DFT results

formula & method & Eckart tunnelling correction κ for the highest-energy TS at 100 °C & Eckart tunnelling correction κ for the highest-energy TS at 200 °C & Eckart tunnelling correction κ for the highest-energy TS at 300 °C & Eckart tunnelling correction κ for the highest-energy TS at 400 °C \\
\hline
gas-phase protolysis Ir(CH2CHCHCH2)Cp + CH3OH → Ir(CH2CHCHCH2)(CH3O) + CpH & ωB97M-V//ωB97X-D3(BJ) & 1 & 1 & 1 & 1 \\
GeCl$_4$ + SiF$_4$ → GeCl$_3$F + SiClF$_3$ (gas-phase ligand exchange) & ωB97M-V//ωB97X-D3(BJ) & 1 & 1 & 1 & 1 \\
gas-phase abstraction Cu(P(CH3)3)Cp + CH3 → Cu(P(CH2)(CH3)2)Cp + CH4 & ωB97M-V//ωB97X-D3(BJ) & 14 & 4.5 & 2.7 & 2 \\
gas-phase abstraction from Zn(C$_2$H$_5$)$_2$ by NH$_2$ to form Zn(CH$_3$CH)(C$_2$H$_5$) and NH$_3$ & ωB97M-V//ωB97X-D3(BJ) & 4.4 & 2.5 & 1.9 & 1.6 \\